Simulation summary

Calculations on the insertion of SnHF into H3Si-PH2 with ωB97M-V (Psi4, def2-TZVPD) yield a complex binding energy of 58.56 kJ mol⁻¹ and a ΔE_rxn of -65.54 kJ mol⁻¹. Calculations on the model B (001) Si/SiO2 interface strained by +1.4% with Be moving along Si³⁺-O-Si⁴⁺ (crossing site 1, Si-O-Si angle 123°) with PET-MAD (a learned potential) yield a site energy difference (final site minus initial site) of -0.869 eV and a migration barrier height ΔEm of 0.294 eV. Calculations on the O-doped Σ5 twist (100) grain boundary of molybdenum with the dopant replacing the host atom at the spacious site with PET-MAD (a learned potential) yield an average segregation energy per defect of -0.186 eV, a GB energy of 2.04 J/m² and a volume expansion per unit boundary area of 0.346 angstrom. With r2SCAN (VASP, relaxed, spin orbit: False), we obtain for Sb for Si in the film (site 8, with 8 Ti and 1 Si as neighbours) at a contact of amorphous Ti0.62Si0.38 on Si, sample 2 an impurity segregation energy from the bulk of -0.214 eV, a ΔΦBn of 0.0343 eV and a dopant-induced volume change of 3.98 Å3. With a tunnelling model on r2SCAN (VASP, relaxed), we obtain for Sb for Si in plane 2 (site 2, with 2 Ge and 2 Si as neighbours) at a contact of amorphous Ni0.50(Si,Ge)0.50 on Si0.5Ge0.5, sample 1 a log10 of the specific contact resistivity in Ω·cm² of -9.25. Calculations on the insertion of B(OCH3) into H3Si-SiH3 with HSE06 (PySCF) yield an E(TS) − E(separated reactants) for insertion of 51.72 kJ mol⁻¹, a ΔE_rxn of -189.80 kJ mol⁻¹ and a singlet–triplet separation of the inserting reagent of 256.24 kJ mol⁻¹. With OrbMol (a learned potential, on PBE0 structures), we obtain for the insertion Al(NH2) + H3C–SiH3 → H3C–Al(NH2)–SiH3 an E(TS) − E(separated reactants) for insertion of 160.40 kJ mol⁻¹ and a ΔE_rxn of -87.37 kJ mol⁻¹. With r2SCAN, we obtain for the Ga-doped a-Ti0.50Si0.50/Si contact (sample 2, dopant on Si site 5 in the film, coordination 6 Ti + 3 Si) a dopant-induced volume change of 0.517 Å3, an energy left over after taking out the dopant atom of 0.00044 eV and a magnitude of the residual volume change after removing the dopant of 0.12 Å3. Calculations on Ga hopping along O-Zr(for Si⁴⁺)-O at a Si(110)/SiO2 interface, model C (around 1: Si-O-Si 123° and 144°) with charge +1 with PET-MAD (a learned potential) yield a site energy difference (final site minus initial site) of -0.616 eV and a migration barrier height ΔEm of 0.0106 eV. With LDA (SIESTA, unrelaxed, minimal basis), we obtain for the Ru (11-24) grain boundary (structure 2) a RA of 0.5224 fΩ m². With a tunnelling model on r2SCAN (VASP, relaxed), we obtain for Si-site P at the junction of amorphous Ti0.50Si0.50 with Si (sample no. 7, layer 2, site no. 1, local environment: 1 Ti, 4 Si) a log10 of the specific contact resistivity in Ω·cm² of -9.33. With BEEF-vdW (Quantum ESPRESSO), we obtain for O2 on (0001)-oriented osmium strained by -3%, with an oxygen adlayer of 1/2 monolayer an O2 dissociation energy barrier ΔE‡ of 0.21 eV and an energy of dissociative adsorption of O2 of -2.68 eV. With HSE06 + SOC, we obtain for As substituting for Ge in plane 3 (site 3, 3 Ge and 1 Si neighbors) at the a-Ti0.33(Si,Ge)0.67/Si0.5Ge0.5 interface, sample 3 an impurity segregation energy from the bulk of -0.469 eV and a ΔΦBn of -0.847 eV. With PET-MAD (a learned potential), we obtain for a Σ13(510) grain boundary in Cu, second form, with C for its roomy atom an average segregation energy per defect of -0.79 eV, a GB energy of 0.649 J/m² and a volume expansion per unit boundary area of 0.377 angstrom. With r2SCAN (VASP), we obtain for O/Mo(110) an O adsorption energy at 1/4 ML coverage of -4.31 eV, an O adsorption energy (θ = 1/4 → 1/2 ML) of -4.13 eV, a work function change at 1/4 ML of 0.09 eV and a perpendicular O vibrational frequency at 1/4 ML of 491 cm⁻¹. Calculations on a Σ27(115) grain boundary in Co with H in hole 1 and H in hole 3 and Si for its tight atom with r2SCAN (VASP, mesh ang: 32) yield an average segregation energy per defect of -0.216 eV and a GB energy of 0.535 J/m². With r2SCAN (VASP, on a learned potential's structure, coarse mesh), we obtain for a Σ11(113) grain boundary in Ir with H in hole 1 and H in hole 2 and Si for its tight atom an average segregation energy per defect of -0.327 eV and a GB energy of -0.649 J/m². With the mean of r2SCAN and BEEF-vdW, we obtain for the -0.5%-strained Al/Ag/Pt(111) surface (one Al layer) with adsorbed oxygen an O adsorption energy at 1/4 ML coverage of -4.22 eV, an O adsorption energy (θ = 1/4 → 1/2 ML) of -4.68 eV and an energy to exchange the top two layers with adsorbed oxygen of 1.5 eV/atom. With r2SCAN (VASP, on a learned potential's structure, coarse mesh), we obtain for a Σ5(310) grain boundary in Mo with C in hole 3, in a 2-fold cell an average segregation energy per defect of -2.52 eV. With kinetic Monte Carlo on PET-MAD (a learned potential), we obtain for O/Ir(111) after exposure to 30 L of O2 at 300 K a surface coverage of O atoms of 0.67 ML. With OrbMol (a learned potential, on PBE0 structures), we obtain for the formation of H3Si–SiFCl–F by insertion of SiFCl into H3Si–F a complex binding energy of 17.47 kJ mol⁻¹, an E(TS) − E(separated reactants) for insertion of 61.07 kJ mol⁻¹ and a ΔE_rxn of -142.35 kJ mol⁻¹. With r2SCAN, we obtain for the Rh Σ9(221) GB with Cl and Si interstitials at sites 1 and 2, respectively an average segregation energy per defect of -1.39 eV, a volume expansion per unit boundary area of 1.40 angstrom and a RA of 0.774 fΩ m². Calculations on B migration along the Si⁰–Si²⁺–O path at a rough Si(001)/SiO2 interface (entry 55, Si–Si bond length 2.44 Å, Si–O–Si bond angle 160°) with HSE06 (VASP, on relaxed structures, arrangements: 3, test path: True) yield a site energy difference (final site minus initial site) of 0.389 eV and a migration barrier height ΔEm of 0.57 eV. Calculations on the model B (001) Si/SiO2 interface strained by -1.2% with P moving along Si³⁺-O-Si⁴⁺ (crossing site 2, Si-O-Si angle 125°) with PET-MAD (a learned potential) yield a formation energy referenced to the atom in crystalline Si of 4.47 eV and a site energy difference (final site minus initial site) of 0.0229 eV. With PET-MAD (a learned potential), we obtain for Ge hopping along Si⁰-Si¹⁺-O at a Si(110)/SiO2 interface, model D (entry 50: Si-Si 2.33 Å, Si-O-Si 149°) at +3.0% strain a site energy difference (final site minus initial site) of 0.0306 eV and a migration barrier height ΔEm of 1.01 eV. With HSE06 (our DFT code, unrelaxed), we obtain for the antimony dopant replacing silicon at site 1 of plane 1, next to 3 Ti, 2 Ge and 1 Si atoms, at the interface between Si0.5Ge0.5 and amorphous Ti0.62(Si,Ge)0.38 (sample 3) an impurity segregation energy from the bulk of -1.70 eV and a ΔΦBn of -0.161 eV. With BEEF-vdW (VASP), we obtain for oxygen on Zr(0001) an O adsorption energy at 1/4 ML coverage of -5.65 eV, a work function change at 1/4 ML of -0.08 eV and a perpendicular O vibrational frequency at 1/4 ML of 402 cm⁻¹. Calculations on P substituting for Ge in plane 4 (site 3, 1 Ge and 3 Si neighbors) at the a-Ti0.50(Si,Ge)0.50/Si0.5Ge0.5 interface, sample 6 with HSE06 + SOC yield an impurity segregation energy from the bulk of -0.724 eV and a ΔΦBn of -0.639 eV. With r2SCAN (VASP, relaxed), we obtain for a-Ti0.50Si0.50/Si interface model 26 with B_Si in plane 3 (site 2, 4 Si in the first shell) an impurity segregation energy from the bulk of -0.786 eV, a ΔΦBn of 0.314 eV and a dopant-induced volume change of -11.8 Å3. With LDA (VASP, on a learned potential's structure), we obtain for a Σ5(310) Cu grain boundary with O at interstitial sites 1, 2 and 3 an average segregation energy per defect of -1.25 eV and a GB energy of -2.02 J/m². Calculations on Sn for Si in plane 4 (site 1, with 4 Si as neighbours) at a contact of amorphous Zr0.50Si0.50 on Si, sample 2 with HSE06 + SOC yield an impurity segregation energy from the bulk of 0.164 eV and a ΔΦBn of -0.0294 eV. With CCSD(T) at the basis limit, we obtain for the insertion AlF + H3Ge–NHSiH3 → H3Ge–AlF–NHSiH3 a complex binding energy of 24.21 kJ mol⁻¹, an E(TS) − E(separated reactants) for insertion of 44.95 kJ mol⁻¹ and a ΔE_rxn of -179.96 kJ mol⁻¹.